Relaxed structures from a DFT study of the Ga vacancy at the Ga core of the 90° Shockley partial in GaSb (F-43m)

They can include metastable forms and reference structures, such as a clean host or a free molecule. Learned potentials proposed many of the starting structures, and made any amorphous part.

The defect in the dipole's cell (Ga287Sb288, charge +2), relaxed in r2SCAN:
575
Lattice="21.2393 -21.3152 0.0118 23.7565 21.3152 -0.032 0 0 17.3492" pbc="T T T"
Sb 11.884 -11.093 0.01
Sb 19.445 -11.082 0.004
Ga 21.954 -10.204 0.004
Sb 29.431 -7.574 0.006
Sb 21.982 -7.543 0.01
Ga 24.49 -6.658 0.008
Ga 31.92 -6.705 0.028
Sb 31.966 -4.054 0.024
Sb 24.603 -3.996 0.01
Ga 19.63 -3.099 0.002
Ga 27.114 -3.103 0.002
Sb 19.942 -0.446 -0.009
Sb 22.841 3.104 0.009
Sb 38.357 3.064 -0.004
Sb 8.283 3.173 -0.003
Ga 25.372 4.013 0.003
Ga 17.998 4.056 0.041
Sb 33.099 6.604 0.019
Sb 18.074 6.688 0.036
Sb 25.504 6.674 0.004
Ga 35.63 7.524 -0.014
Ga 13.142 7.568 0.014
Ga 20.557 7.57 0.014
Ga 28.03 7.56 0.002
Sb 13.13 10.192 0.011
Sb 20.584 10.217 0.012
Sb 28.082 10.232 -0.005
Ga 15.618 11.049 0.043
Ga 23.071 11.117 -0.004
Ga 30.604 11.128 0.002
Sb 23.039 13.775 -0.013
Sb 30.598 13.816 -0.018
Ga 18.062 14.576 -0.011
Ga 25.533 14.669 -0.022
Ga 20.412 18.184 -0.026
Sb 15.532 3.21 0.065
Ga 33.073 3.908 0.068
Sb 15.59 13.685 0.077
Ga 34.467 -3.261 0.192
Ga 14.896 0.652 0.401
Sb 34.987 -0.68 0.697
Ga 12.615 0.643 1.481
Sb 37.633 -0.656 1.908
Sb 13.255 -3.837 2
Ga 13.179 -6.54 2.086
Sb 31.091 -0.5 2.127
Ga 26.253 0.455 2.098
Ga 42.552 0.478 2.1
Sb 11.879 3.163 2.109
Ga 7.026 4.084 2.131
Sb 36.888 6.57 2.147
Ga 9.424 7.587 2.128
Sb 26.805 13.791 2.149
Sb 21.668 17.299 2.139
Ga 24.139 18.204 2.126
Sb 23.832 20.868 2.089
Sb 18.404 -18.187 2.159
Ga 20.897 -17.291 2.156
Sb 20.761 -14.637 2.163
Sb 28.19 -14.603 2.158
Ga 15.66 -13.787 2.168
Ga 23.255 -13.756 2.16
Sb 15.651 -11.094 2.159
Sb 23.204 -11.099 2.168
Sb 30.634 -11.1 2.163
Ga 33.13 -10.28 2.184
Ga 10.627 -10.157 2.178
Ga 18.175 -10.199 2.174
Ga 25.696 -10.212 2.168
Sb 33.117 -7.656 2.18
Sb 25.714 -7.557 2.175
Sb 10.645 -7.451 2.163
Sb 18.205 -7.523 2.181
Ga 20.734 -6.652 2.179
Ga 28.209 -6.68 2.172
Sb 20.85 -3.987 2.186
Sb 28.297 -4.022 2.173
Sb 5.483 -3.95 2.169
Ga 38.008 -3.271 2.166
Ga 30.792 -3.159 2.194
Ga 15.871 -3.053 2.165
Ga 23.379 -3.096 2.174
Ga 7.995 -2.998 2.19
Sb 23.693 -0.443 2.154
Ga 5.139 0.471 2.178
Ga 18.894 0.452 2.223
Sb 4.603 3.104 2.152
Sb 19.157 3.105 2.205
Sb 26.626 3.103 2.16
Ga 36.939 3.86 2.159
Ga 21.651 4.004 2.188
Ga 29.201 3.966 2.163
Ga 14.295 4.144 2.178
Sb 29.295 6.644 2.162
Sb 21.771 6.66 2.182
Sb 14.361 6.756 2.203
Ga 31.841 7.507 2.198
Ga 16.854 7.566 2.2
Ga 24.268 7.567 2.173
Sb 16.863 10.198 2.207
Sb 24.315 10.228 2.167
Sb 31.873 10.207 2.169
Ga 19.341 11.093 2.18
Ga 26.821 11.125 2.16
Sb 19.302 13.74 2.172
Ga 21.778 14.644 2.156
Ga 29.316 14.697 2.151
Ga 35.593 -6.811 2.285
Sb 16.409 -0.439 2.275
Sb 7.748 -0.329 2.3
Sb 34.288 3.008 2.29
Sb 35.563 -4.18 2.381
Ga 33.541 0.443 2.612
Sb 12.706 -0.408 3.947
Ga 12.078 -3.003 4.224
Sb 41.257 -0.456 4.213
Ga 29.85 0.443 4.247
Ga 38.674 0.457 4.185
Sb 22.133 -18.2 4.331
Ga 24.607 -17.3 4.332
Sb 24.483 -14.652 4.336
Sb 16.976 -14.64 4.333
Ga 19.49 -13.754 4.333
Ga 26.957 -13.757 4.341
Sb 11.884 -11.105 4.34
Sb 19.447 -11.09 4.339
Sb 26.906 -11.115 4.344
Ga 29.39 -10.256 4.337
Ga 14.395 -10.156 4.321
Ga 21.957 -10.211 4.34
Sb 29.383 -7.624 4.343
Sb 14.413 -7.458 4.299
Sb 21.982 -7.549 4.345
Ga 31.882 -6.848 4.347
Ga 24.489 -6.662 4.344
Ga 9.391 -6.503 4.339
Sb 31.879 -4.233 4.339
Sb 24.595 -4.002 4.344
Sb 9.416 -3.793 4.328
Ga 4.13 -3.112 4.321
Ga 27.104 -3.117 4.341
Sb 3.781 -0.452 4.272
Sb 27.355 -0.458 4.316
Ga 1.268 0.465 4.281
Sb 15.448 3.106 4.319
Sb 38.332 3.1 4.309
Sb 8.211 3.247 4.315
Ga 25.391 4.004 4.336
Ga 40.857 4.012 4.292
Ga 10.677 4.137 4.277
Sb 25.516 6.669 4.336
Sb 10.661 6.756 4.29
Ga 20.532 7.536 4.348
Ga 35.629 7.507 4.325
Ga 28.039 7.561 4.327
Sb 20.57 10.189 4.342
Sb 28.091 10.235 4.323
Ga 23.056 11.097 4.335
Ga 30.614 11.142 4.328
Sb 23.023 13.755 4.325
Sb 30.626 13.832 4.312
Ga 18.064 14.602 4.349
Ga 25.514 14.647 4.313
Sb 25.398 17.304 4.297
Ga 20.421 18.206 4.302
Ga 16.96 -6.61 4.357
Sb 39.227 -4.065 4.358
Sb 17.055 -3.939 4.383
Ga 19.621 -3.087 4.364
Sb 19.974 -0.44 4.447
Ga 15.183 0.436 4.428
Ga 22.523 0.452 4.375
Sb 22.865 3.103 4.354
Sb 30.425 3.059 4.361
Ga 17.931 3.989 4.363
Sb 18.044 6.642 4.365
Sb 33.091 6.594 4.399
Ga 13.138 7.609 4.362
Sb 13.127 10.229 4.362
Ga 15.628 11.04 4.381
Sb 15.612 13.666 4.416
Ga 34.289 -3.287 4.547
Ga 33.053 3.896 4.463
Ga 8.819 0.681 4.587
Sb 33.792 -0.694 5.071
Ga 11.066 0.661 5.668
Sb 31.138 -0.674 6.265
Sb 37.678 -0.501 6.419
Ga 42.507 0.463 6.395
Sb 11.826 3.133 6.402
Sb 23.816 20.871 6.421
Sb 18.371 -18.198 6.502
Ga 20.871 -17.302 6.504
Sb 20.745 -14.645 6.51
Sb 28.19 -14.611 6.522
Ga 23.242 -13.766 6.512
Ga 15.706 -13.733 6.503
Sb 15.671 -11.057 6.494
Sb 23.192 -11.108 6.515
Sb 30.635 -11.1 6.51
Ga 10.623 -10.178 6.509
Ga 18.195 -10.189 6.509
Ga 25.684 -10.224 6.517
Ga 33.122 -10.247 6.539
Sb 25.697 -7.574 6.519
Sb 33.114 -7.623 6.543
Sb 10.636 -7.483 6.501
Sb 18.223 -7.524 6.517
Ga 20.747 -6.652 6.517
Ga 28.195 -6.728 6.522
Ga 13.168 -6.561 6.49
Sb 28.251 -4.08 6.518
Sb 5.428 -4.011 6.481
Sb 20.864 -3.991 6.528
Sb 13.217 -3.873 6.481
Ga 30.739 -3.277 6.489
Ga 37.97 -3.166 6.506
Ga 7.922 -3.062 6.466
Ga 23.392 -3.101 6.52
Sb 7.329 -0.444 6.469
Ga 4.858 0.455 6.487
Ga 26.226 0.471 6.514
Sb 4.596 3.115 6.488
Sb 19.119 3.088 6.537
Sb 26.604 3.114 6.519
Ga 14.307 4.006 6.497
Ga 21.629 3.985 6.518
Ga 29.159 3.999 6.502
Ga 37.047 3.99 6.517
Ga 7.039 4.072 6.506
Sb 21.757 6.646 6.517
Sb 14.336 6.654 6.508
Sb 29.276 6.663 6.507
Sb 36.954 6.659 6.492
Ga 16.821 7.527 6.53
Ga 24.26 7.544 6.504
Ga 31.815 7.538 6.537
Ga 9.427 7.584 6.472
Sb 16.849 10.169 6.547
Sb 24.303 10.205 6.501
Sb 31.859 10.219 6.505
Ga 19.333 11.06 6.511
Ga 26.808 11.092 6.493
Sb 19.306 13.706 6.502
Sb 26.777 13.755 6.481
Ga 21.771 14.644 6.491
Ga 29.282 14.644 6.473
Sb 21.663 17.304 6.476
Ga 24.135 18.207 6.465
Ga 35.602 -6.798 6.589
Ga 15.804 -3.012 6.565
Sb 23.706 -0.45 6.552
Ga 18.657 0.448 6.608
Sb 34.524 3.063 6.631
Sb 35.573 -4.168 6.652
Sb 16.06 -0.355 6.777
Ga 35.247 0.49 6.939
Sb 11.018 -0.435 8.123
Ga 11.703 -3.009 8.536
Ga 30.125 0.447 8.55
Ga 38.915 0.436 8.541
Sb 9.212 -3.984 8.645
Sb 27.535 -0.462 8.608
Sb 41.404 -0.463 8.606
Ga 8.557 0.406 8.613
Sb 8.269 3.084 8.624
Sb 30.468 3.088 8.641
Ga 10.678 4.083 8.574
Sb 10.652 6.704 8.635
Sb 25.404 17.309 8.636
Ga 20.413 18.185 8.649
Sb 22.136 -18.205 8.675
Ga 24.616 -17.309 8.676
Sb 24.498 -14.653 8.681
Sb 16.975 -14.631 8.678
Ga 19.486 -13.746 8.681
Ga 26.972 -13.737 8.692
Sb 11.882 -11.1 8.683
Sb 19.444 -11.083 8.684
Sb 26.929 -11.093 8.691
Ga 14.399 -10.177 8.671
Ga 21.953 -10.204 8.683
Ga 29.426 -10.242 8.696
Sb 29.436 -7.589 8.696
Sb 14.429 -7.491 8.655
Sb 21.982 -7.543 8.69
Ga 24.49 -6.657 8.688
Ga 31.922 -6.708 8.706
Ga 9.301 -6.645 8.664
Ga 16.968 -6.63 8.689
Sb 31.968 -4.056 8.7
Sb 39.216 -4.098 8.652
Sb 17.07 -3.964 8.706
Sb 24.604 -3.995 8.691
Ga 4.142 -3.117 8.659
Ga 19.623 -3.101 8.699
Ga 27.117 -3.105 8.681
Sb 3.773 -0.458 8.701
Ga 1.235 0.451 8.669
Ga 22.452 0.451 8.702
Sb 22.828 3.096 8.7
Sb 38.356 3.064 8.672
Sb 15.497 3.21 8.708
Ga 33.073 3.906 8.741
Ga 17.974 4.043 8.7
Ga 25.359 4.002 8.686
Ga 40.852 4.022 8.654
Sb 33.097 6.6 8.692
Sb 18.061 6.678 8.7
Sb 25.491 6.66 8.682
Ga 28.015 7.538 8.678
Ga 35.629 7.52 8.659
Ga 13.135 7.559 8.665
Ga 20.545 7.558 8.685
Sb 13.129 10.184 8.674
Sb 20.574 10.206 8.685
Sb 28.059 10.202 8.669
Ga 15.614 11.049 8.712
Ga 23.061 11.103 8.669
Ga 30.577 11.084 8.676
Sb 15.59 13.685 8.75
Sb 23.024 13.761 8.661
Sb 30.552 13.753 8.651
Ga 18.063 14.576 8.662
Ga 25.515 14.649 8.65
Sb 19.914 -0.449 8.753
Ga 34.469 -3.261 8.867
Ga 14.858 0.656 9.016
Sb 34.994 -0.68 9.369
Ga 12.547 0.627 9.966
Sb 37.636 -0.659 10.583
Sb 13.165 -3.796 10.718
Sb 11.896 3.149 10.705
Sb 18.397 -18.19 10.842
Ga 20.889 -17.292 10.843
Sb 28.215 -14.663 10.843
Sb 20.757 -14.639 10.845
Ga 15.656 -13.789 10.848
Ga 23.25 -13.756 10.844
Sb 15.649 -11.098 10.843
Sb 23.203 -11.099 10.847
Sb 10.631 -7.478 10.831
Ga 13.149 -6.503 10.783
Sb 5.432 -4 10.835
Sb 28.302 -4.025 10.85
Ga 38.008 -3.275 10.841
Ga 7.942 -3.098 10.841
Ga 15.792 -3.021 10.847
Sb 31.099 -0.502 10.8
Sb 23.699 -0.446 10.848
Ga 26.257 0.455 10.779
Ga 42.531 0.473 10.799
Sb 4.63 3.097 10.83
Sb 26.625 3.1 10.838
Ga 36.938 3.86 10.836
Ga 7.093 4.006 10.796
Ga 29.2 3.962 10.839
Ga 14.293 4.164 10.832
Sb 29.291 6.637 10.838
Sb 36.885 6.571 10.824
Ga 9.458 7.506 10.844
Ga 24.248 7.55 10.849
Sb 24.297 10.211 10.843
Sb 31.866 10.193 10.843
Ga 26.803 11.1 10.835
Sb 19.298 13.736 10.848
Sb 26.778 13.763 10.823
Ga 21.774 14.638 10.833
Ga 29.285 14.653 10.82
Sb 21.662 17.292 10.818
Ga 24.133 18.195 10.808
Sb 23.801 20.857 10.808
Sb 30.65 -11.161 10.862
Ga 33.134 -10.3 10.856
Ga 10.622 -10.173 10.853
Ga 18.173 -10.202 10.854
Ga 25.694 -10.208 10.854
Sb 33.118 -7.673 10.855
Sb 25.717 -7.556 10.854
Sb 18.206 -7.527 10.867
Ga 20.734 -6.655 10.859
Ga 28.212 -6.683 10.851
Sb 20.851 -3.99 10.873
Ga 30.796 -3.161 10.87
Ga 23.38 -3.097 10.855
Sb 7.626 -0.44 10.903
Ga 5.049 0.451 10.86
Sb 19.098 3.092 10.886
Ga 21.608 3.988 10.869
Sb 21.746 6.646 10.859
Sb 14.353 6.767 10.861
Ga 31.838 7.498 10.874
Ga 16.849 7.565 10.865
Sb 16.86 10.196 10.877
Ga 19.337 11.089 10.854
Ga 35.592 -6.819 10.96
Sb 16.176 -0.391 11.046
Ga 18.732 0.446 10.956
Sb 34.289 3.009 10.965
Sb 35.563 -4.187 11.056
Ga 33.548 0.442 11.285
Sb 11.969 -0.196 12.512
Ga 11.901 -2.875 12.894
Sb 41.24 -0.463 12.904
Ga 29.863 0.444 12.919
Ga 38.661 0.454 12.867
Sb 22.148 -18.202 13.007
Ga 24.627 -17.306 13.004
Sb 24.492 -14.657 13.01
Sb 16.972 -14.645 13.009
Ga 19.484 -13.757 13.01
Ga 26.973 -13.778 13.007
Sb 11.881 -11.104 13.02
Sb 19.446 -11.094 13.014
Sb 26.915 -11.131 13.014
Ga 29.4 -10.272 13.011
Ga 21.955 -10.214 13.015
Ga 14.388 -10.146 12.998
Sb 21.986 -7.554 13.019
Sb 29.388 -7.636 13.018
Sb 14.403 -7.446 12.97
Ga 31.885 -6.856 13.02
Ga 24.489 -6.66 13.018
Ga 9.365 -6.557 13.001
Ga 16.95 -6.596 13.03
Sb 31.882 -4.239 13.014
Sb 39.223 -4.073 13.036
Sb 24.602 -4.003 13.017
Sb 9.346 -3.865 12.993
Sb 17.024 -3.924 13.042
Ga 4.134 -3.126 13.003
Ga 19.597 -3.084 13.033
Ga 27.108 -3.113 13.012
Sb 3.796 -0.467 12.989
Sb 27.371 -0.457 12.987
Ga 1.279 0.462 12.983
Ga 9.079 0.531 12.953
Ga 22.489 0.452 13.047
Sb 8.326 3.117 12.97
Sb 15.356 3.138 13.021
Sb 22.846 3.099 13.026
Sb 30.43 3.06 13.036
Sb 38.326 3.098 12.987
Ga 10.803 3.929 13.016
Ga 17.877 3.98 13.045
Ga 25.378 3.999 13.008
Ga 40.85 4.009 12.971
Sb 10.714 6.608 13.01
Sb 18.018 6.635 13.041
Sb 25.506 6.663 13.01
Ga 20.513 7.528 13.025
Ga 35.629 7.509 13.003
Ga 13.146 7.579 13.046
Ga 28.031 7.551 13.002
Sb 13.123 10.205 13.038
Sb 20.56 10.182 13.019
Sb 28.08 10.223 12.998
Ga 23.049 11.091 13.013
Ga 30.602 11.123 13.001
Sb 23.019 13.749 13.003
Sb 30.603 13.806 12.984
Ga 18.059 14.593 13.026
Ga 25.512 14.641 12.993
Sb 25.399 17.298 12.979
Ga 20.417 18.2 12.981
Sb 19.923 -0.435 13.124
Ga 14.708 0.525 13.129
Ga 33.055 3.897 13.14
Sb 33.091 6.594 13.077
Ga 15.624 11.023 13.057
Sb 15.607 13.652 13.091
Ga 34.291 -3.291 13.222
Sb 33.796 -0.697 13.745
Sb 31.142 -0.675 14.94
Ga 13.151 -6.517 15.145
Sb 13.174 -3.807 15.094
Ga 7.962 -3.043 15.148
Sb 37.668 -0.505 15.098
Sb 7.649 -0.382 15.085
Ga 5.074 0.464 15.097
Ga 42.508 0.462 15.076
Sb 4.643 3.106 15.145
Ga 9.455 7.546 15.137
Ga 24.141 18.206 15.146
Sb 23.822 20.87 15.109
Sb 18.374 -18.199 15.174
Ga 20.875 -17.304 15.173
Sb 20.746 -14.647 15.181
Sb 28.219 -14.65 15.168
Ga 23.243 -13.768 15.18
Ga 15.704 -13.735 15.176
Sb 15.672 -11.061 15.161
Sb 23.193 -11.111 15.185
Sb 30.646 -11.126 15.177
Ga 33.126 -10.259 15.214
Ga 10.624 -10.169 15.19
Ga 18.194 -10.19 15.179
Ga 25.684 -10.225 15.178
Sb 25.698 -7.575 15.187
Sb 33.114 -7.632 15.218
Sb 10.634 -7.467 15.175
Sb 18.224 -7.526 15.178
Ga 20.748 -6.654 15.184
Ga 28.193 -6.721 15.185
Sb 28.251 -4.075 15.188
Sb 5.457 -3.98 15.168
Sb 20.864 -3.995 15.184
Ga 30.74 -3.277 15.161
Ga 37.966 -3.171 15.182
Ga 23.392 -3.102 15.185
Ga 15.764 -2.981 15.211
Sb 23.721 -0.452 15.198
Ga 18.554 0.461 15.25
Ga 26.237 0.474 15.175
Sb 11.863 2.853 15.246
Sb 19.094 3.091 15.208
Sb 26.607 3.117 15.186
Ga 7.104 4.018 15.151
Ga 21.614 3.986 15.187
Ga 29.161 4.002 15.174
Ga 37.044 3.99 15.194
Sb 14.319 6.642 15.211
Sb 21.752 6.649 15.191
Sb 29.278 6.668 15.18
Sb 36.952 6.659 15.169
Ga 16.813 7.511 15.219
Ga 24.259 7.549 15.179
Ga 31.817 7.543 15.213
Sb 16.842 10.157 15.226
Sb 24.309 10.212 15.178
Sb 31.861 10.227 15.181
Ga 19.328 11.053 15.189
Ga 26.817 11.105 15.169
Sb 19.304 13.702 15.179
Sb 26.796 13.772 15.16
Ga 21.77 14.642 15.169
Ga 29.306 14.669 15.153
Sb 21.666 17.303 15.154
Ga 35.601 -6.805 15.264
Sb 35.57 -4.174 15.328
Sb 34.522 3.062 15.308
Ga 14.253 3.985 15.25
Sb 15.896 -0.313 15.397
Ga 35.24 0.489 15.617
Sb 11.219 -0.147 16.772
Ga 11.827 -2.854 17.209
Ga 30.124 0.448 17.222
Ga 38.909 0.437 17.214
Sb 22.152 -18.204 17.333
Ga 24.632 -17.312 17.328
Sb 24.504 -14.655 17.341
Sb 16.977 -14.632 17.348
Ga 26.977 -13.74 17.328
Sb 26.93 -11.093 17.344
Ga 14.402 -10.175 17.33
Ga 29.42 -10.222 17.341
Sb 14.435 -7.488 17.293
Ga 9.36 -6.552 17.344
Ga 16.974 -6.626 17.342
Sb 39.214 -4.098 17.327
Sb 17.076 -3.96 17.331
Sb 9.293 -3.846 17.337
Ga 4.176 -3.088 17.342
Sb 27.534 -0.46 17.277
Sb 41.396 -0.465 17.279
Sb 3.909 -0.42 17.326
Ga 1.324 0.458 17.31
Ga 8.705 0.542 17.33
Ga 22.474 0.458 17.332
Sb 30.468 3.09 17.314
Ga 40.854 4.023 17.325
Ga 10.749 4.084 17.277
Sb 10.663 6.713 17.32
Sb 25.432 17.33 17.313
Ga 19.487 -13.745 17.352
